Pt replacing one P atom in isolated phosphorene by r2SCAN+rVV10+SOC (remark: the same atoms are lower as another defect; such values missed their lab check) => charge-state transition level (0/+1) referenced to the VBM -0.24 eV, charge-state transition level (0/+1) under the CBM 1.27 eV, Fermi-level position of the +1/0 charge-state transition, with the vacuum level as zero -5.43 eV, charge-state transition level (−1/0) referenced to the VBM 0.68 eV, charge-state transition level (−1/0) under the CBM 0.35 eV, Fermi-level position of the 0/-1 charge-state transition, with the vacuum level as zero -4.51 eV
In4AsP3 (P-43m), interstitial Ni atom, an ordered alloy by G₀W₀@r2SCAN + r2SCAN+rVV10 relaxation energies (remark: a lower state may be missing; less sure for a partly filled d or f shell; not converged with the cell's size; not checked against measurements) => charge-state transition level (0/+1) referenced to the VBM 0.71 eV
cubic perovskite SrTiO3, Re replacing Sr by DD-RSH-CAM (remark: spin-orbit coupling matters here, and is left out; less sure for a partly filled d or f shell) => charge-state transition level (+2/+4) referenced to the VBM 2.68 eV, charge-state transition level (+2/+4) under the CBM 1.59 eV, charge-state transition level (+1/+2) referenced to the VBM 3.65 eV, charge-state transition level (+1/+2) under the CBM 0.62 eV
CuAu-ordered GaAlAs2, I replacing As, an ordered alloy by DD-RSH-CAM => charge-state transition level (0/+2) referenced to the VBM 1.51 eV, charge-state transition level (0/+2) under the CBM 0.50 eV
4H-SiC (P63mc), B on C's site next to a vacancy of C, on the quasi-cubic site of C and the quasi-cubic site of C, net spin 1 μB at charge 0 and 0 μB at charge -1 by DFT-HSE06 => charge-state transition level (−1/0) referenced to the VBM 1.98 eV, charge-state transition level (−1/0) under the CBM 1.16 eV
zincblende ZnS (F-43m), P replacing Zn by G₀W₀@r2SCAN + r2SCAN relaxation energies (remark: the host's gap may be too narrow; not converged with the cell's size; not checked against measurements) => charge-state transition level (0/+1) referenced to the VBM 2.13 eV, charge-state transition level (−1/0) referenced to the VBM 2.83 eV; vs experimental value: ZnS (phase not stated): defect level above the valence band = 550 meV (for P, acceptor)
Si2CN4 (Aea2), Bi replacing C by G₀W₀@r2SCAN + r2SCAN relaxation energies (remark: spin-orbit coupling matters here, and is left out; the carriers may be the host's own; a charge may not be stable; the host's gap may be too narrow; not converged with the cell's size; not checked against measurements) => charge-state transition level (−2/−1) referenced to the VBM 5.22 eV
Zn2SnO4 (P4122), Be on Zn's site, on the 4a site with 6 O neighbours at a mean 2.13 Å by DD-RSH-CAM (remark: the carriers may be the host's own; a charge may not be stable; the host's gap may be too wide) => charge-state transition level (+1/+2) referenced to the VBM 1.15 eV, charge-state transition level (+1/+2) under the CBM 3.63 eV
B-Ta2O5 (C2/c), Be replacing Ta by r2SCAN with HSE06 band edges (remark: the host's gap is unsure; the carriers probably lie mostly on the host's atoms) => charge-state transition level (+1/+2) referenced to the VBM 1.33 eV, charge-state transition level (0/+1) referenced to the VBM 1.59 eV
c-BN, interstitial Si atom by DD-RSH-CAM (remark: a lower state may be missing; the guest may have taken a host atom's site; this method missed its lab check) => charge-state transition level (+2/+4) referenced to the VBM 2.03 eV, charge-state transition level (+2/+4) under the CBM 4.52 eV, charge-state transition level (+1/+2) referenced to the VBM 3.03 eV, charge-state transition level (+1/+2) under the CBM 3.51 eV, charge-state transition level (0/+1) referenced to the VBM 3.65 eV, charge-state transition level (0/+1) under the CBM 2.89 eV
ScAl7N8 (Cm), Ir replacing Al, an ordered alloy, on the 2a site with 4 N neighbours at a mean 1.91 Å by DFT-HSE06 (remark: spin-orbit coupling matters here, and is left out; less sure for a partly filled d or f shell; the host's gap may be too narrow) => charge-state transition level (+1/+2) referenced to the VBM 1.55 eV, charge-state transition level (+1/+2) under the CBM 3.79 eV, charge-state transition level (0/+1) referenced to the VBM 2.38 eV, charge-state transition level (0/+1) under the CBM 2.97 eV, charge-state transition level (−1/0) referenced to the VBM 3.22 eV, charge-state transition level (−1/0) under the CBM 2.12 eV
alpha-quartz SiO2 (P3221), vacancy–Ge complex (Vac(O)–Ge(Si)), net spin 1 μB at charge +1 and 0 μB at charge 0, in a metastable form at charge 0 by DFT-r2SCAN (remark: one charge is never the lowest (negative U); this method missed its lab check) => charge-state transition level (0/+1) referenced to the VBM 2.55 eV, charge-state transition level (0/+1) under the CBM 4.06 eV
S on As's site in free-standing monolayer arsenene (buckled honeycomb) by dielectric-dependent range-separated hybrid r2SCAN (remark: such values missed their lab check) => charge-state transition level (0/+1) referenced to the VBM 1.19 eV, charge-state transition level (0/+1) under the CBM 1.90 eV, Fermi-level position of the +1/0 charge-state transition, with the vacuum level as zero -5.11 eV, charge-state transition level (−1/0) referenced to the VBM 2.31 eV, charge-state transition level (−1/0) under the CBM 0.78 eV, Fermi-level position of the 0/-1 charge-state transition, with the vacuum level as zero -3.99 eV
MgO (Fm-3m), Sc on Mg's site, net spin 0 μB at charge +1 and 1 μB at charge 0 by DFT-r2SCAN (remark: this method missed its lab check) => charge-state transition level (0/+1) referenced to the VBM 5.55 eV, charge-state transition level (0/+1) under the CBM 0.14 eV
Al4Sb3As (P-43m), Be on Al's site, an ordered alloy by r2SCAN+rVV10 with HSE06 band edges + a hydrogenic model with r2SCAN's band mass (remark: spin-orbit coupling matters here, and is left out; this method missed its lab check) => charge-state transition level (−1/0) referenced to the VBM 0.06 eV, charge-state transition level (−1/0) under the CBM 1.36 eV
WO3 (P21/c), Pd replacing W by DD-RSH-CAM (remark: less sure for a partly filled d or f shell) => charge-state transition level (−1/+1) referenced to the VBM 1.94 eV, charge-state transition level (−1/+1) under the CBM 1.92 eV
alpha-Al2O3, W replacing Al, net spin 0 μB at charge -3 and 1 μB at charge -4 by DFT-r2SCAN (remark: one charge is never the lowest (negative U); an unsure charge correction; a lower state was found; this method missed its lab check) => charge-state transition level (−4/−3) referenced to the VBM 6.59 eV, charge-state transition level (−4/−3) under the CBM 0.56 eV
F on S's site in free-standing monolayer SnS (puckered) by dielectric-dependent range-separated hybrid r2SCAN (remark: such values missed their lab check) => charge-state transition level (−1/+1) referenced to the VBM 1.99 eV, charge-state transition level (−1/+1) under the CBM 1.09 eV, Fermi-level position of the +1/-1 charge-state transition, with the vacuum level as zero -3.68 eV
zincblende GaP (F-43m), Co replacing Ga, net spin 2 μB at charge 0 and 3 μB at charge -1 by DFT-r2SCAN (remark: depends on the cell's size; this method missed its lab check) => charge-state transition level (−1/0) referenced to the VBM 0.20 eV, charge-state transition level (−1/0) under the CBM 1.64 eV; vs experimental value: GaP (F-43m): defect level above the valence band = 0.41 eV (for Co, deep acceptor), defect level below the conduction band = 0.33 eV (for Co, acceptor, one of two levels)
a-SiOₓ with x = 1.5 and one extra Ir atom, mean over cells' lowest sites by DFT-r2SCAN (remark: not checked against measurements; the glass is a bond-switching model; inside a band) => charge-state transition level (+2/+3) referenced to the VBM -1.04 eV, charge-state transition level (+1/+2) referenced to the VBM -0.74 eV
MgAl2O4 spinel, P replacing Al by G₀W₀@r2SCAN + r2SCAN relaxation energies (remark: the host's gap may be too narrow; not converged with the cell's size; not checked against measurements) => charge-state transition level (0/+2) referenced to the VBM 5.49 eV
polar orthorhombic HfO2 (Pca21), Na replacing Hf by r2SCAN with HSE06 band edges (remark: a charge may not be stable; the host's gap may be too narrow; the carriers probably lie mostly on the host's atoms) => charge-state transition level (−1/+1) referenced to the VBM 1.04 eV, charge-state transition level (−1/+1) under the CBM 5.04 eV
Pb2ZrTiO6 (R3m), Rh replacing Zr by r2SCAN with HSE06 band edges (remark: less sure for a partly filled d or f shell; the host's gap is unsure) => charge-state transition level (+1/+2) referenced to the VBM 0.69 eV, charge-state transition level (+1/+2) under the CBM 3.19 eV, charge-state transition level (−5/−1) referenced to the VBM 2.90 eV, charge-state transition level (−5/−1) under the CBM 0.98 eV
HfZrO4 (Cmmm), Rh replacing Zr by DFT-HSE06 (remark: less sure for a partly filled d or f shell; the host's gap may be too narrow) => charge-state transition level (−3/−2) referenced to the VBM 4.47 eV, charge-state transition level (−3/−2) under the CBM 0.89 eV
monoclinic As2Te3, Co replacing As, on the 4i site with 6 Te neighbours at a mean 2.88 Å by DFT-HSE06 (remark: spin-orbit coupling matters here, and is left out; less sure for a partly filled d or f shell; this method missed its lab check) => charge-state transition level (−1/0) referenced to the VBM 0.17 eV, charge-state transition level (−1/0) under the CBM 0.56 eV
InAl3As4 (P-43m), Be replacing Al, an ordered alloy by r2SCAN with HSE06 band edges + a hydrogenic model with r2SCAN's band mass (remark: this method missed its lab check) => charge-state transition level (−1/0) referenced to the VBM 0.09 eV, charge-state transition level (−1/0) under the CBM 2.06 eV
BiSbTe3 (P2/m), Zn replacing Sb, an ordered alloy by HSE06 + a hydrogenic model with r2SCAN's band mass (remark: an unsure finite-size correction; spin-orbit coupling matters here, and is left out; this method missed its lab check) => charge-state transition level (−1/0) referenced to the VBM 0.00 eV, charge-state transition level (−1/0) under the CBM 0.63 eV
monoclinic ZrO2 (P21/c), Ca on Zr's site next to N on O's site, in its lowest form at each charge by DFT-r2SCAN (remark: not checked against measurements) => charge-state transition level (+2/+3) referenced to the VBM 0.45 eV, rate of change with pressure of E_T − E_V for the (+3/+2) level -16 meV/GPa, pressure coefficient of E_C − ε(+3/+2) 17 meV/GPa
cubic ZnSe, Gd replacing Zn by HSE06 + a hydrogenic model with r2SCAN's band mass (remark: the host's gap may be too narrow; this method missed its lab check; 4f levels left out) => charge-state transition level (0/+1) referenced to the VBM 2.40 eV, charge-state transition level (0/+1) under the CBM 0.02 eV
zincite (ZnO), C replacing O, net spin 3 μB at charge +1 and 2 μB at charge 0 by HISS (remark: one charge is never the lowest (negative U); this method missed its lab check) => charge-state transition level (0/+1) referenced to the VBM 1.89 eV, charge-state transition level (0/+1) under the CBM 1.57 eV
Al8SbAs7 (F-43m), Ta on Al's site, an ordered alloy, on the 16e site with 4 As neighbours at a mean 2.48 Å by DD-RSH-CAM (remark: spin-orbit coupling matters here, and is left out; less sure for a partly filled d or f shell; a charge may not be stable) => charge-state transition level (+1/+2) referenced to the VBM 0.18 eV, charge-state transition level (+1/+2) under the CBM 1.61 eV
orthorhombic Sb2Se3 (Pnma), Au on Sb's site, on the 4c site with 6 Se neighbours at a mean 2.95 Å by DD-RSH-CAM (remark: spin-orbit coupling matters here, and is left out; less sure for a partly filled d or f shell; a charge may not be stable) => charge-state transition level (0/+4) referenced to the VBM 0.19 eV, charge-state transition level (0/+4) under the CBM 1.18 eV, charge-state transition level (−1/0) referenced to the VBM 0.50 eV, charge-state transition level (−1/0) under the CBM 0.87 eV, charge-state transition level (−2/−1) referenced to the VBM 0.63 eV, charge-state transition level (−2/−1) under the CBM 0.74 eV